MS-B86bl gives a thin film exposing the (110) face of BaGa2Al4 (≈9-Å-thick layer, indices in the ordered crystal's lattice basis) (remark: doubtful) a density of states within about 0.2 eV of the Fermi level of 0.349 states/eV per atom. HSE12s gives an orthorhombic Ti3Ni(001) slab (space group Cmcm) (4.1 Å thick) a density of states within about 0.2 eV of the Fermi level of 1.220 states/eV per atom. r2SCAN+SOC predicts that a hexagonal TaW3N4(11-20) slab (space group P-6m2) (5.7 Å thick) has a density of states within about 0.2 eV of the Fermi level of 0.450 states/eV per atom. HSE06 hybrid DFT predicts that a tetragonal CaScTiPt2(100) slab (space group I-4m2) (8.7 Å thick) has a density of states within about 0.2 eV of the Fermi level of 0.757 states/eV per atom. DFT (PBEsol) predicts that the (10-10) surface of WPt5 (space group R32) (5.5 Å film) has a density of states within about 0.2 eV of the Fermi level of 0.884 states/eV per atom. r2SCAN meta-GGA predicts that a rhombohedral FeCo4(0001) slab (space group R-3m) (8.0 Å thick) has a density of states within about 0.2 eV of the Fermi level of 0.727 states/eV per atom, a spin polarisation near the Fermi level of -60.13 % and a largest spin moment on one atom of 2.882 μB. r2SCAN meta-GGA predicts that orthorhombic ordered Hf0.7Zr0.3 (space group Immm) has a density of states within about 0.2 eV of the Fermi level of 1.060 states/eV per atom. DFT (PBEsol) gives a hexagonal Sc6RuGe2(10-10) slab (space group P-62m) (18.7 Å thick) a density of states within about 0.2 eV of the Fermi level of 0.891 states/eV per atom. DFT-LDA predicts that a tetragonal Ti2Rh3(001) slab (space group I4/mmm) (14.9 Å thick) has a density of states within about 0.2 eV of the Fermi level of 0.677 states/eV per atom. DFT (PBEsol) gives a tetragonal CaZr4Zn5(101) slab (space group P4/mmm) (9.9 Å thick) a density of states within about 0.2 eV of the Fermi level of 0.947 states/eV per atom. WC gives a thin film exposing the (100) face of Sc2Al3Ge2 (thickness: approx. 10 Å, indexing: ordered cell, substitution: In for outermost Al) a density of states within about 0.2 eV of the Fermi level of 0.487 states/eV per atom. HSE06 hybrid DFT gives trigonal AuNiBi2 (space group P-3m1) a density of states within about 0.2 eV of the Fermi level of 0.347 states/eV per atom and a mean Fermi velocity of 8.366 10⁵ m/s.